BaSr7Ti4Tc4O24 [P4/mmm] was studied in r2SCAN, where its density equals 5.82 g cm⁻³, its energy relative to the most stable decomposition products equals 3 meV per atom and its E_coh equals 6.11 eV per atom.